{"compound": "F/a-Al2O3 at 7.2 F atoms nm⁻²", "system": "surface Al atom (bonded to F and 3 O; 1.6 Å below the adsorbate-free surface's top heavy atom) beside intact adsorbed HF, adsorbed at a surface density of 0.90 × 10¹⁴ per cm²", "method": "PBEsol ΔSCF on r²SCAN+rVV10 geometries", "remark": "its lab check passed, but had no case like this; one small patch, and a learned potential made the glass; the surface is metastable, as it has a lower form; its calibration, in a metal, may not carry over; at best metastable, as a reacted form is lower; a bond of the surface opens", "core-level Al 2p3/2 binding energy (from the vacuum level of the adsorbate-free surface, calibrated to one measured line) [eV]": 80.80}